At the r²SCAN on r²SCAN+rVV10 geometries level, a freestanding anatase-phase (I41/amd) TiO$_2$ nanosheet with (101) faces and 6 cation layers (2×1 cell, bare, doped with 1 Ge for Ti per 39 Å² cell, dopants in the outermost cation layer) (remark: not checked against measurements) shows a solution energy (taking up rutile GeO2 and giving off rutile TiO2) of 0.443 eV per Ge and an E$_{vac}$ offset change vs. undoped film (dopant-side face − far face) of 0.11 eV.